DFT (LDA) run on In₄TeSe₂S in P3m1, no. 156 finished: volume = 28.5 Å³/atom